{"compound": "CoGaGe", "space_group": "P21/m", "system": "(100) surface", "method": "r²SCAN", "adsorption energy of H by r2SCAN [eV]": -0.075, "adsorption energy of CO by r2SCAN [eV]": -1.07, "adsorption energy of H less that of CO by r2SCAN [eV]": 0.99}
{"compound": "Sr2MgUO6", "space_group": "P2_1/c, no. 14", "method": "HSE", "magnetic moment [μB per atom]": 0.0}
{"compound": "Ho5Ni2Bi", "space_group": "I4/mcm, no. 140", "method": "r²SCAN", "remark": "4f moments left out", "magnetic moment [μB per atom]": 0.0}
{"compound": "ZnIrB4C16N16", "space_group": "C2/m, no. 12", "method": "r²SCAN+rVV10", "formation energy [eV per atom]": 0.3}